Pd4YZn8 (#12), neutral palladium vacancy (V_Pd) (site 2 of 2), 26-atom cell by HSEsol => electronic density of states near the Fermi level (within about 0.4 eV) 0.391 states/eV per atom
Co2NiTe4 (#141), neutral nickel on the cobalt site (Ni_Co), 28-atom cell by HSE06 hybrid DFT => electronic density of states near the Fermi level (within about 0.4 eV) 0.283 states/eV per atom